Computed values

Crystal & Case & Functional & Remark & Log10 of the forward rate constant in s⁻¹ (200 °C) & Log10 of the forward rate constant in s⁻¹ (300 °C) & Log10 of the forward rate constant in s⁻¹ (400 °C) \\
\hline
reaction Ru(C2H5)Cp(CO)2* → Ru(C2H5)(CO)2* + (Cp)* on Ru(10-15) precovered with 8.9 NH per nm² & slab cell with a surface area of 1.69 nm² & harmonic transition-state theory on RPBE//rev-vdW-DF2 & the barrier may be too high, as the path starts above the reactants' lowest state; only an estimate, as no saddle converged; may be too fast, as any rise to the separated fragments isn't counted; the reactant is unbound in this method, so this means little & -4.3 & -0.8 & 1.7 \\